DFT results

Ti2TaAl3 (Cmmm) by LDA => formation enthalpy -0.4 eV per atom